First-principles data

Hf4 Ir3 Zn1 [I4/mmm] | r²SCAN (remark: metallic, and in good metals electrons carry most of the heat) | B/G 3.12 | longitudinal elastic wave velocity (v_l) 3.85 km s⁻¹ | v_t 1.82 km s⁻¹ | v_m 2.05 km s⁻¹ | characteristic Debye temperature Θ 233 K | amorphous limit of the lattice thermal conductivity 0.61 W/mK